Simulation summary

| crystal | space group | case | method | remark | result |
|---|---|---|---|---|---|
| ZnAgHf | P4/nmm | neutral silver-on-hafnium antisite, simulation box of 24 atoms | optPBE-vdW | - | density of states within about 0.4 eV of the Fermi energy 0.541 states/eV per atom |
| Al7GaLa2 | P4mm | neutral gallium interstitial, simulation box of 30 atoms | r²SCAN+D3(BJ)-ATM | - | density of states within about 0.4 eV of the Fermi energy 0.452 states/eV per atom |
| Pt3NiCo2Si6 | Pm | - | HSE06 | - | density of states within about 0.4 eV of the Fermi energy 0.180 states/eV per atom |
| RhSrPF | P4/nmm | sulfur-for-phosphorus substitution, 1 of 8 replaced | HSE06 | - | density of states within about 0.4 eV of the Fermi energy 0.230 states/eV per atom |
| CoAl3Mo2Ti6 | Cmmm | - | PBEsol | - | density of states within about 0.4 eV of the Fermi energy 0.688 states/eV per atom; spin polarization P close to the Fermi level 5.71 %; largest atomic spin magnetic moment 0.343 μB; alloy formation enthalpy from the Cmmm parent compounds Ti3MoAl2 and Ti3MoCo2 11.17 meV per atom |
| Cu4YMg | F-43m | neutral copper-on-yttrium antisite, simulation box of 24 atoms | HSE06 | - | density of states within about 0.4 eV of the Fermi energy 0.381 states/eV per atom |
| ZrTaNbMoS8 | Pmm2 | - | SCAN+rVV10 | doubtful: a missing or small moment may come from starting with too little spin, or none | density of states within about 0.4 eV of the Fermi energy 0.492 states/eV per atom; largest atomic spin magnetic moment 0.005 μB |
| NiNb3 | Pm-3n | - | r²SCAN-L | - | density of states within about 0.4 eV of the Fermi energy 1.151 states/eV per atom |